First-principles data

Q: What does r2SCAN+rVV10 give for a film of Nb(110) on LiF(001)?
A: The interfacial separation is 2.59 Å.

Q: What does r2SCAN+rVV10 with HSE06 band edges give for tetragonal CaHI(001)/rhombohedral Ba3V2O8(01-12)?
A: The VBO (CaHI − Ba3V2O8) is 0.51 eV and the CBO (CaHI − Ba3V2O8) is -0.92 eV.

Task: estimate the r2SCAN with HSE06 band edges result for the In2AsP(001)/FeB4 interface (remark: this method failed its lab check).
Answer: electron Schottky barrier 0.07 eV and hole Schottky barrier 0.68 eV

Task: estimate the r2SCAN+rVV10 result for F-43m BP(110) on Pa-3 SrN2O6(110).
Answer: interface separation energy 0.68 J/m^2, shortest nearest-neighbour distance across the interface 1.52 Å and interfacial dipole shift 1.01 eV

Task: estimate the r2SCAN+rVV10 with HSE06 band edges result for F-43m GaP(110) on F-43m GaAs(110).
Answer: VBO (GaP − GaAs) -0.59 eV

Task: estimate the r2SCAN+rVV10 result for a cubic HoRh(110)/trigonal MgAl2C2(0001) stack.
Answer: shortest nearest-neighbour distance across the interface 2.51 Å and interfacial dipole shift 0.43 eV

Task: estimate the r2SCAN+rVV10 with HSE06 band edges result for P42/nmc HfO2(100) on I41/amd HfSiO4(101).
Answer: VBO (HfO2 − HfSiO4) 0.34 eV and CBO (HfO2 − HfSiO4) -0.65 eV

Task: estimate the r2SCAN+rVV10 result for a film of Ni(111) on Y2Si2O7(111).
Answer: interfacial separation 1.71 Å

Q: What does r2SCAN+rVV10 with HSE06 band edges give for orthorhombic Ca2GeO4(101)/orthorhombic Ag2GeS3(100)?
A: The VBO (Ca2GeO4 − Ag2GeS3) is -1.36 eV and the CBO (Ca2GeO4 − Ag2GeS3) is 2.47 eV.

Q: What does r2SCAN give for TaB2 on Ge(111)?
A: The interfacial energy per unit area (γ_int) is 1.24 J/m^2.

Task: estimate the r2SCAN+rVV10 result for a hexagonal Ti5Si3(10-10)/cubic V3Sb(100) stack.
Answer: interface separation energy 4.20 J/m^2, shortest nearest-neighbour distance across the interface 2.34 Å and contact potential difference Φ(Ti5Si3) − Φ(V3Sb) 0.30 eV

Q: What does r2SCAN+rVV10 with HSE06 band edges give for cubic GeTe(100)/cubic Ge(100)?
A: The VBO (GeTe − Ge) is 0.54 eV and the CBO (GeTe − Ge) is 0.15 eV.

Q: What does r2SCAN+rVV10 give for a tetragonal Ba2ZrO4(001)/cubic CdTe(100) stack?
A: The interface separation energy is 0.62 J/m^2, the shortest nearest-neighbour distance across the interface is 2.18 Å and the interfacial dipole shift is -2.35 eV.

Q: What does r2SCAN give for largely disordered Zr3Ru on amorphous HfO2 with 2 O/nm² between them (remark: a learned potential made the glass; this method failed its lab check)?
A: The effective work function is 3.597 eV.

Q: What does r2SCAN+rVV10 give for P-31m Ta2N(10-10) on Pbcn CaNb2O6(010)?
A: The shortest nearest-neighbour distance across the interface is 2.05 Å and the interfacial dipole shift is -0.02 eV.

Task: estimate the r2SCAN+rVV10 result for a cubic ZrIr3(111)/hexagonal WSe2(0001) stack (remark: this method failed a lab check: work of separation).
Answer: interface separation energy 1.55 J/m^2

Task: estimate the r2SCAN+rVV10 result for a hexagonal Ti3Al(0001)/hexagonal Zr2N2S(0001) stack.
Answer: shortest nearest-neighbour distance across the interface 1.96 Å and interfacial dipole shift 0.37 eV

Task: estimate the HSE06 with spin–orbit coupling result for the Ge/InxGa1−xAs (x = 0.125) heterojunction (substrate: Ge(110)).
Answer: VBO (Ge − In0.125Ga0.875As) 0.498 eV, theoretical Eg(Ge) 0.716 eV and theoretical Eg(In0.125Ga0.875As) 1.110 eV

Task: estimate the HSE06 with spin–orbit coupling result for the Ge/GaAs1−xPx (x = 0.1875) heterojunction (substrate: GaP0.5625Sb0.4375(110)) (remark: this method failed a lab check: barrier for electrons).
Answer: CBO (GaAs0.8125P0.1875 − Ge) 0.066 eV

Task: estimate the r2SCAN with HSE06 band edges result for the BAs(001)/Cd interface (remark: this method failed a lab check: a barrier's change between two contacts on one III–V crystal; this method failed a lab check: a barrier's change between two nitrides or other such compounds on Si or Ge).
Answer: electron Schottky barrier 1.62 eV and hole Schottky barrier 0.15 eV

Task: estimate the r2SCAN+rVV10 result for a cubic OsSi(100)/trigonal BaMg2Sb2(10-11) stack.
Answer: interface separation energy 1.95 J/m^2, shortest nearest-neighbour distance across the interface 2.67 Å and interfacial dipole shift 1.36 eV

Task: estimate the r2SCAN+rVV10 with HSE06 band edges result for orthorhombic KAuO2(001)/rhombohedral Ba3As2O8(01-15).
Answer: VBO (KAuO2 − Ba3As2O8) 4.78 eV and CBO (KAuO2 − Ba3As2O8) 1.41 eV

Q: What does r2SCAN+rVV10 give for cubic CdSe(100)/tetragonal AlInAs2(001) [zincblende (100)], fit 4 (remark: not checked against measurements)?
A: The VBO (CdSe − AlInAs2) is -0.44 eV and the CBO (CdSe − AlInAs2) is -0.66 eV.

Task: estimate the r2SCAN+rVV10 result for Pm-3n V3Ge(100) on Im-3m V(100).
Answer: interface separation energy 4.59 J/m^2, shortest nearest-neighbour distance across the interface 2.22 Å and contact potential difference Φ(V3Ge) − Φ(V) -0.15 eV